Formula, Space group, Case, Functional, Remark, Result
diamond cubic Si, Fd-3m, "Be on Si's site, net spin 1 μB at charge -1 and 0 μB at charge -2", HISS, this method missed its lab check, (-/2-) defect level above the top of the valence band 0.59 eV; (-/2-) defect level below the bottom of the conduction band 0.83 eV
beta-Si3N4, P63/m, "Ta atom occupying a Si lattice site, lowest-energy configuration for each charge state", hybrid DFT (HSE06), not checked against measurements, (+/0) defect level above the top of the valence band 3.08 eV; pressure coefficient of the energy separation from the VBM up to the (+1/0) level 8 meV/GPa; d[EC − ε(+1/0)]/dP 6 meV/GPa
InGaZnO4, P2/m, "Mn on Ga's site, with its cations ordered, in its lowest form at each charge", hybrid DFT (HSE06), not checked against measurements, (0/-) defect level above the top of the valence band 2.88 eV; pressure coefficient of the energy separation from the VBM up to the (0/-1) level 30 meV/GPa; d[EC − ε(0/-1)]/dP -7 meV/GPa
w-AlN, -, B atom occupying a N lattice site, r2SCAN with HSE06 band edges, an unsure finite-size correction; the host's gap may be too narrow, (4+/3+) defect level above the top of the valence band 1.17 eV; (4+/3+) defect level below the bottom of the conduction band 4.43 eV